DFT results

At the HSE06 on r²SCAN geometries level, SrTiO3 in the cubic Pm-3m structure with 6.25% of the Ti atoms replaced by Ta (1.0×10²¹ cm⁻³) (periodic charge-neutral doping, pristine r2SCAN lattice constants, SOC not included) (remark: this method missed its lab check; forms that distort the whole host were lower) shows a computed ΔEg (undoped host, same electron density, jellium background) of 0.056 eV, an optical effective mass of the undoped host with the same number of electrons added in a jellium background of 0.682 m_e and an unscreened plasma energy ħω_p of the undoped host at the same electron density in jellium of 1.46 eV.
At the HSE06 on r²SCAN geometries level, wurtzite CdSe (P63mc) with Al on 2.78% of the Cd sites (4.9×10²⁰ cm⁻³) (periodic array of neutral dopants, at the undoped r2SCAN+rVV10 lattice, no spin-orbit coupling) (remark: this method missed its lab check) shows a computed ΔEg (undoped host, same electron density, jellium background) of -0.058 eV, an absorption-edge blueshift for the pristine host with as many added electrons and a uniform compensating background of 1.222 eV, an optical effective mass of the undoped host with the same number of electrons added in a jellium background of 0.312 m_e and an unscreened plasma energy ħω_p of the undoped host at the same electron density in jellium of 1.47 eV.
At the DFT-r2SCAN level, P-4m2 InAlP2 doped with 6.8×10^20 cm^-3 Se on P sites (3.12% substitution) (ordered alloy, periodically repeated neutral dopants, lattice constants fixed at the undoped r2SCAN values, no SOC) (remark: the same calculation in HSE06 missed its lab check) shows a computed ΔEg (undoped host, same electron density, jellium background) of -0.010 eV.
At the HSE06 on r²SCAN geometries level, CdTe (F-43m) with Na replacing 6.25% of the Cd atoms (9.0×10²⁰ cm⁻³) (periodic dopant array, charge state q = 0, cell fixed to the undoped r2SCAN+rVV10 lattice, no SOC) (remark: this method missed its lab check) shows a computed band-gap change ΔEg for jellium hole doping of the pure host to the same carrier concentration of 0.003 eV, an optical gap widening in a charged cell of the undoped host with as many holes and a uniform negative background of 0.398 eV, an optical effective mass of the undoped host with the same number of holes in a jellium background of 0.616 m_e and an unscreened plasma energy of the pristine host with as many holes and a uniform compensating background charge of 1.42 eV.
At the LAK on r²SCAN geometries level, C-doped AlP (F-43m, 6.25% of P sites substituted, 1.5×10²¹ cm⁻³) (periodic charge-neutral doping, pristine r2SCAN lattice constants, SOC not included) (remark: the same calculation in HSE06 missed its lab check) shows a computed band-gap change ΔEg for jellium hole doping of the pure host to the same carrier concentration of 0.050 eV, an optical effective mass of the undoped host with the same number of holes in a jellium background of 0.698 m_e and an unscreened plasma energy of the pristine host with as many holes and a uniform compensating background charge of 1.73 eV.
According to DFT-r2SCAN, Zr-doped In2O3 (Ia-3, 4.8×10²⁰ cm⁻³, 1.56% of In sites substituted) (uncharged dopants in a regular array, each next to 6 oxygen atoms, r2SCAN lattice as before doping, point symmetry 2 at the dopant, SOC ignored) (remark: the same calculation in HSE06 missed its lab check; another form is close in energy, and other methods may prefer it) has a computed ΔEg (undoped host, same electron density, jellium background) of -0.009 eV, an absorption-edge blueshift for the pristine host with as many added electrons and a uniform compensating background of 0.846 eV, an optical effective mass of the undoped host with the same number of electrons added in a jellium background of 0.329 m_e and an unscreened plasma energy ħω_p of the undoped host at the same electron density in jellium of 1.41 eV.
According to DFT-r2SCAN, AlSb (F-43m) with Be replacing 1.56% of the Al atoms (2.7×10²⁰ cm⁻³) (periodic dopant array, charge state q = 0, cell fixed to the undoped r2SCAN+rVV10 lattice, no SOC) (remark: the same calculation in HSE06 missed its lab check) has a computed band-gap change ΔEg for jellium hole doping of the pure host to the same carrier concentration of 0.009 eV, an optical effective mass of the undoped host with the same number of holes in a jellium background of 0.401 m_e and an unscreened plasma energy of the pristine host with as many holes and a uniform compensating background charge of 0.959 eV.
According to DFT-r2SCAN, Mg-substituted InAlP2 (P-4m2, 12.5% of the In sublattice, dopant concentration 1.4×10²¹ cm⁻³) (ordered alloy, periodically repeated neutral dopants, lattice constants fixed at the undoped r2SCAN values, no SOC) (remark: the same calculation in HSE06 missed its lab check) has a computed band-gap change ΔEg for jellium hole doping of the pure host to the same carrier concentration of 0.054 eV, an optical effective mass of the undoped host with the same number of holes in a jellium background of 0.702 m_e and an unscreened plasma energy of the pristine host with as many holes and a uniform compensating background charge of 1.63 eV.
At the HSE06 on r²SCAN geometries level, Ge-doped GaSb (F-43m, 6.25% of Sb sites substituted, 1.1×10²¹ cm⁻³) (periodic dopant array, charge state q = 0, cell fixed to the undoped r2SCAN+rVV10 lattice, no SOC) (remark: this method missed its lab check) shows a computed band-gap change ΔEg for jellium hole doping of the pure host to the same carrier concentration of -0.028 eV, an optical gap widening in a charged cell of the undoped host with as many holes and a uniform negative background of 0.669 eV, an optical effective mass of the undoped host with the same number of holes in a jellium background of 0.349 m_e and an unscreened plasma energy of the pristine host with as many holes and a uniform compensating background charge of 2.08 eV.
According to DFT-r2SCAN, Zn2SnO4 (P4122), with 6.25% of Zn replaced by Mo (1.5 × 10^21 cm^-3) (uncharged dopants in a regular array, each next to 6 oxygen atoms, r2SCAN lattice as before doping, SOC ignored) (remark: the same calculation in HSE06 missed its lab check) has a computed ΔEg (undoped host, same electron density, jellium background) of -0.021 eV, an absorption-edge blueshift for the pristine host with as many added electrons and a uniform compensating background of 1.362 eV, an optical effective mass of the undoped host with the same number of electrons added in a jellium background of 0.469 m_e and an unscreened plasma energy ħω_p of the undoped host at the same electron density in jellium of 2.13 eV.
According to DFT-r2SCAN, CdTe (F-43m) with In replacing 1.56% of the Cd atoms (2.3×10²⁰ cm⁻³) (periodic dopant array, charge state q = 0, cell fixed to the undoped r2SCAN+rVV10 lattice, no SOC) (remark: the same calculation in HSE06 missed its lab check) has a computed ΔEg (undoped host, same electron density, jellium background) of -0.005 eV, an absorption-edge blueshift for the pristine host with as many added electrons and a uniform compensating background of 0.846 eV, an optical effective mass of the undoped host with the same number of electrons added in a jellium background of 0.275 m_e and an unscreened plasma energy ħω_p of the undoped host at the same electron density in jellium of 1.06 eV.
According to HSE06 on r²SCAN geometries, Mg-doped AlSb (F-43m, 6.25% of Al sites substituted, 1.1×10²¹ cm⁻³) (periodic dopant array, charge state q = 0, cell fixed to the undoped r2SCAN+rVV10 lattice, no SOC) (remark: this method missed its lab check) has a computed band-gap change ΔEg for jellium hole doping of the pure host to the same carrier concentration of 0.010 eV, an optical effective mass of the undoped host with the same number of holes in a jellium background of 0.437 m_e and an unscreened plasma energy of the pristine host with as many holes and a uniform compensating background charge of 1.84 eV.
According to HSE06 on r²SCAN geometries, BN in the cubic F-43m structure with 1.56% of the N atoms replaced by Se (1.3×10²¹ cm⁻³) (periodic charge-neutral doping, pristine r2SCAN lattice constants, SOC not included) (remark: this method missed its lab check) has a computed ΔEg (undoped host, same electron density, jellium background) of -0.063 eV, an optical effective mass of the undoped host with the same number of electrons added in a jellium background of 0.400 m_e and an unscreened plasma energy ħω_p of the undoped host at the same electron density in jellium of 2.14 eV.
According to DFT-r2SCAN, anatase TiO2 (I41/amd) with Cl at 1.56% of the O positions and a dopant density of 9.1 × 10²⁰ /cm³ (neutral dopants repeated periodically, r2SCAN lattice constants of the undoped host, site symmetry m (Cs), SOC neglected) (remark: the same calculation in HSE06 missed its lab check; another form is close in energy, and other methods may prefer it) has a computed ΔEg (undoped host, same electron density, jellium background) of 0.042 eV, an optical effective mass of the undoped host with the same number of electrons added in a jellium background of 0.880 m_e and an unscreened plasma energy ħω_p of the undoped host at the same electron density in jellium of 1.20 eV.
At the HSE06 on r²SCAN+rVV10 geometries level, 2H-phase WSe2 (P63/mmc) with 6.25% substitution of Cl for Se (dopant density 2.0×10²¹ cm⁻³) (bulk layered material, ordered neutral dopants, lattice constants fixed at pristine r2SCAN+rVV10 values, SOC neglected) (remark: this method missed its lab check) shows a computed ΔEg (undoped host, same electron density, jellium background) of -0.047 eV.
According to DFT-r2SCAN, Si (Fd-3m) with In on 0.781% of the Si sites (3.9×10²⁰ cm⁻³) (periodic array of neutral dopants, at the undoped r2SCAN lattice, no spin-orbit coupling) (remark: the same calculation in HSE06 missed its lab check) has a computed band-gap change ΔEg for jellium hole doping of the pure host to the same carrier concentration of 0.008 eV, an optical effective mass of the undoped host with the same number of holes in a jellium background of 0.344 m_e and an unscreened plasma energy of the pristine host with as many holes and a uniform compensating background charge of 1.25 eV.
At the TASK on r²SCAN geometries level, Ge (Fd-3m) with Mg on 0.781% of the Ge sites (3.4×10²⁰ cm⁻³) (periodic array of neutral dopants, at the undoped r2SCAN lattice, no spin-orbit coupling, conduction band edge taken at L) (remark: the same calculation in HSE06 missed its lab check; the band edge that is followed isn't the host's outermost in this method) shows a computed band-gap change ΔEg for jellium hole doping of the pure host to the same carrier concentration of 0.008 eV.
At the LAK on r²SCAN geometries level, diamond (Fd-3m) with 3.12% of the C atoms replaced by As (5.5×10²¹ cm⁻³) (periodic charge-neutral doping, pristine r2SCAN lattice constants, SOC not included) (remark: the same calculation in HSE06 missed its lab check) shows a computed ΔEg (undoped host, same electron density, jellium background) of -0.030 eV, an optical effective mass of the undoped host with the same number of electrons added in a jellium background of 0.461 m_e and an unscreened plasma energy ħω_p of the undoped host at the same electron density in jellium of 4.07 eV.
According to LAK on r²SCAN geometries, Si3Ge (P-4m2) with Tl on 3.12% of the Ge sites (3.8×10²⁰ cm⁻³) (ordered alloy, periodic array of neutral dopants, at the undoped r2SCAN lattice, no spin-orbit coupling) (remark: the same calculation in HSE06 missed its lab check) has a computed band-gap change ΔEg for jellium hole doping of the pure host to the same carrier concentration of 0.007 eV, an optical effective mass of the undoped host with the same number of holes in a jellium background of 0.340 m_e and an unscreened plasma energy of the pristine host with as many holes and a uniform compensating background charge of 1.24 eV.
At the TASK on r²SCAN geometries level, ZnSe (F-43m) with Na replacing 3.12% of the Zn atoms (6.9×10²⁰ cm⁻³) (periodic charge-neutral doping, pristine r2SCAN lattice constants, SOC not included) (remark: the same calculation in HSE06 missed its lab check) shows a computed band-gap change ΔEg for jellium hole doping of the pure host to the same carrier concentration of 0.019 eV, an optical gap widening in a charged cell of the undoped host with as many holes and a uniform negative background of 0.291 eV, an optical effective mass of the undoped host with the same number of holes in a jellium background of 0.697 m_e and an unscreened plasma energy of the pristine host with as many holes and a uniform compensating background charge of 1.17 eV.
At the TASK on r²SCAN geometries level, bulk ZnO (P63mc) in which hafnium occupies 6.25% of the zinc positions (impurity density 2.6×10²¹ cm⁻³) (ordered neutral dopants, r2SCAN lattice parameters of the pristine host, site symmetry 3m, spin-orbit coupling neglected) (remark: the same calculation in HSE06 missed its lab check; another form is close in energy, and other methods may prefer it) shows a computed ΔEg (undoped host, same electron density, jellium background) of -0.279 eV, an absorption-edge blueshift for the pristine host with as many added electrons and a uniform compensating background of 2.518 eV, an optical effective mass of the undoped host with the same number of electrons added in a jellium background of 0.665 m_e and an unscreened plasma energy ħω_p of the undoped host at the same electron density in jellium of 3.31 eV.
At the TASK on r²SCAN geometries level, anatase TiO2 (I41/amd) with F at 0.781% of the O positions and a dopant density of 4.6 × 10²⁰ /cm³ (periodic charge-neutral doping, pristine r2SCAN lattice constants, SOC not included) (remark: the same calculation in HSE06 missed its lab check) shows a computed ΔEg (undoped host, same electron density, jellium background) of 0.027 eV, an optical effective mass of the undoped host with the same number of electrons added in a jellium background of 0.812 m_e and an unscreened plasma energy ħω_p of the undoped host at the same electron density in jellium of 0.881 eV.
At the TASK on r²SCAN geometries level, Cl-doped ZnTe (F-43m, 6.25% of Te sites substituted, 1.1×10²¹ cm⁻³) (periodic dopant array, charge state q = 0, cell fixed to the undoped r2SCAN+rVV10 lattice, no SOC) (remark: the same calculation in HSE06 missed its lab check) shows a computed ΔEg (undoped host, same electron density, jellium background) of -0.040 eV.
According to LAK on r²SCAN geometries, SiGe (F-43m) with V on 6.25% of the Si sites (1.5×10²¹ cm⁻³) (ordered alloy, periodic array of neutral dopants, at the undoped r2SCAN lattice, no spin-orbit coupling) (remark: the same calculation in HSE06 missed its lab check) has a computed band-gap change ΔEg for jellium hole doping of the pure host to the same carrier concentration of 0.030 eV, an optical effective mass of the undoped host with the same number of holes in a jellium background of 0.365 m_e and an unscreened plasma energy of the pristine host with as many holes and a uniform compensating background charge of 2.35 eV.